[HSE06] monoclinic gallium sesquioxide, complex formed by a gallium vacancy defect and a substitutional fluorine impurity at the oxygen site, with the Ga site 4-coordinated by O (⟨d⟩ = 1.84 Å) and the O site 3-coordinated by Ga (⟨d⟩ = 1.91 Å), net spin moment 1 μ_B at q = -1, 0 μ_B at q = -2, q = -2 metastable (remark: such values missed their lab check): relaxation energy (charge -1, from the geometry of charge -2) = 1.22 eV, Huang Rhys factor (charge -1, from the geometry of charge -2) = 30, effective phonon energy (charge -1, along the -1/-2 configuration coordinate) = 36 meV, relaxation energy (charge -2, from the geometry of charge -1) = 1.30 eV, Huang Rhys factor (charge -2, from the geometry of charge -1) = 29, effective phonon energy (charge -2, along the -1/-2 configuration coordinate) = 39 meV
[r2SCAN-D4//rev-vdW-DF2] solid Fe2(CO)6(Se2), molecular crystal, space group P-1, 2 formula units per primitive cell (remark: the same calculation in rev-vdW-DF2 missed its lab check on differences between like compounds): static sublimation energy (no vibrations) = 91.1 kJ/mol, sublimation enthalpy at 298 K = 86.4 kJ/mol, D4 dispersion part of the static sublimation energy = 57.6 kJ/mol
[HISS] F on N's site with added H near the interface of SiO2 on the polar faces of GaN, 3.2 Å from the SiO2/Ga-face GaN(0001) interface (interface 1), on the GaN side (remark: one site in one model; not checked against measurements): passivation reaction energy (negative if exothermic) exchanging atoms with H2 molecules (Fermi level at mid-gap of GaN) = 0.61 eV
[r2SCAN+rVV10] initially clean TiO2-terminated tetragonal SrTiO3(001) slab with 2.5 HF per square nanometre adsorbed, 1.21 nm^2 surface supercell (remark: a rebuilt layer, which a real surface needn't reach; from a provisional projection): mean ICOHP of the intact back bonds to Sr, Ti before the modification (surface O bonded to 1 H of the added atoms) = -2.65 eV, mean ICOHP of the intact back bonds to Sr, Ti after the modification (surface O bonded to 1 H of the added atoms) = -1.49 eV
[DD-r2SCAN] diamond cubic elemental silicon, complex formed by a substitutional bismuth impurity and a substitutional gold impurity, overall spin moment 0 μB when the defect charge is 0, 1 μB when it is -1 (remark: the spin is unsure): mass-weighted displacement ΔQ between the charge states (0/-1) = 2.15 amu^½ Å, largest displacement of an atom between the charge states (0/-1) = 0.09 Å
[BEEF-vdW on rev-vdW-DF2 geometries] unmodified silver (111), ordered monolayer of the phosphonic acid C12H27O3P (R-PO(OH)2 → RPO3* + H2, R = dodecyl), 3.97 molecules per square nanometre, with 2 in the computational cell (remark: this kind of calculation missed its lab check; such changes were mostly too negative): change in work function on coating = 0.81 eV
[r2SCAN] an extra In atom in amorphous SiOₓ with x = 1.75, charge +3, mean over cells' lowest sites (remark: this method missed its lab check; the glass is a bond-switching model): distance from In to its nearest atom = 2.69 Å
[ωB97M-V/SMD//B3LYP-D4 with 12 explicit outer waters] uptake of one C9H7NO molecule by [Hf(OH)4(H2O)2](aq) to produce [Hf(C9H6NO)(OH)3(H2O)](aq) with loss of 2 H2O, ligand, in any protonation state: 8-hydroxyquinolinate (remark: not checked against measurements, and ωB97M-V/SMD's mean absolute error on binding constants is 2.5 log units): log10 of the equilibrium constant at 25 °C = 8.7, standard Gibbs energy of reaction at 25 °C = -49.5 kJ/mol
[r2SCAN+rVV10] clean GaP(001)-(2×4), heterodimer-terminated, reaction AsH2C(CH3)3(g) → AsHC(CH3)3* + H* (dissociative adsorption; AsHC(CH3)3 goes to the Ga atom and H to the P atom) at the two atoms of one dimer (bare Ga and bare P), slab area 2.36 nm² per cell (remark: charges from the smooth valence density): total Bader charge of the atoms that came from the gas (at the transition state) = 0.02 e, total Bader charge of the atoms that came from the gas (with the products adsorbed) = -0.66 e
[r2SCAN] H_i defect in amorphous In-Si oxide, cation ratio In:Si = 5:1, mean across sites (remark: a learned potential made the glass; not checked against measurements; leaves out levels buried in the valence band, so may be too shallow; some of its traps are shallow in r2SCAN, and may ionise in a larger cell): filled Kohn-Sham defect level relative to the conduction band minimum (charge -1, as a hydroxyl beside two trapped electrons) = -0.20 eV
[r2SCAN+rVV10 with HSE06 band edges] zincblende gallium(III) antimonide in #216, substitutional palladium impurity at the gallium site (remark: an unsure finite-size correction; spin-orbit coupling matters here, and is left out; less sure for a partly filled d or f shell): transition level above valence band (0/-2) = 0.37 eV, transition level below conduction band (0/-2) = 0.51 eV
[r2SCAN+rVV10] vitreous MgAl2O4, reaction Mg-O + HF → Mg-F + H-O of one molecule with one Mg-O bond, typical site, 2.09 Å Mg–O bond between the attacked Mg (bonded to 4 O) and the leaving O (bonded to 2 Al and 2 Mg, at 84°, 102° and 129° to the bond), product side (remark: a learned potential made the glass; other bonds change too; the molecule falls apart with no barrier): Bader charge of the attacked Mg = 1.70 e, Bader charge of the leaving O = -1.53 e, Bader charge of the molecule's F = -0.90 e, Bader charge of the transferred H = 0.62 e